Computed values

With PBE, we obtain for Cr3Si-type V<sub>3</sub>Pt (-1.5% biaxial strain in the (110) plane) a D(E) averaged from about 0.2 eV below to about 0.2 eV above E<sub>F</sub> of 1.358 states/eV per atom, an E<sub>strain</sub> of 7.383 meV per atom and a mean biaxial stress (tension positive) of -5.720 GPa.
With PBEsol, we obtain for monoclinic Al1 Ga2 N3 [Cc] (-1.5% uniaxial strain along [100], other dimensions held) an electron band mass of 0.22 mₑ.
Calculations on SnHgSeTe [R3m] with LDA yield a ⟨v<sub>F</sub>⟩ of 2.612 10⁵ m/s.
With RPBE, we obtain for Mn3GaN [Pm-3m] a D(E) averaged from about 0.2 eV below to about 0.2 eV above E<sub>F</sub> of 0.789 states/eV per atom, a spin polarization near the Fermi level of -28.17 % and a maximum local spin moment of 1.020 Bohr magnetons. Experiment gives Mn3GaN (Pm-3m) an ordered moment of 2.34 μB (cubic, for Mn, 4.2 K).
Calculations on cubic Ni1 Ti1 Zn2 [Fm-3m] with PBE yield a cell volume per atom of 13.6 Å³/atom.
Calculations on SnGe6Pb [Pm] with PBE (remark: doubtful) yield a D(E) averaged from about 0.2 eV below to about 0.2 eV above E<sub>F</sub> of 0.098 states/eV per atom.
With LDA, we obtain for a sheet of ZrS2 (remark: without LO-TO splitting) a highest phonon wavenumber at q = 0 (without LO–TO splitting) of 346 cm^-1.
With SevenNet-l3i5 (machine-learned potential), we obtain for orthorhombic Al4 Ir1 Ni1 Pt2 [Pmm2] (remark: without LO-TO splitting) a highest phonon wavenumber at q = 0 (without LO–TO splitting) of 363 cm^-1.